Calculated properties

Crystal, Case, Method, Remark, Result
amorphous In-Ga-Zn oxide (In:Ga:Zn = 5:1:6), "O atom (bonded to 2 In and 2 Zn; 3.13 Å from the defect) at an O vacancy with one H 2.7 Å away (charge -1; as H on metal; the missing O was bonded to 2 In and 2 Zn; the metals nearest to the vacant site are In at 1.7 Å, Zn at 1.9 Å, In at 2.0 Å, Zn at 2.7 Å and Ga at 3.6 Å)", HSE06 on r²SCAN geometries, "such values missed their lab check; a learned potential made the glass; it may ionize in a larger cell; metals trap two of the electrons, and in HSE06 such forms are almost never as stable as charge +1", C_Q (e²qQ/h) of ¹⁷O 2.10 MHz
precursor complex for the gas-phase TaBr5 + SiHCl → Ta(SiHBrCl)Br4 insertion, singlet, PW6B95-D3(BJ)//ωB97X-D3(BJ), not checked against measurements, ΔH_298 with respect to the isolated reactants -117.6 kJ/mol